Crystal  Symmetry  System  Functional  Mean distance from C to 3 C neighbours (for the defect's C) [Å]  Mean distance from N to 3 Si neighbours (for the defect's N) [Å]
4H-SiC  P63mc  C on Si's site next to N on C's site, 4H polytype, charge +1, Cs symmetry  PBEsol at r2SCAN's lattice  1.524  1.786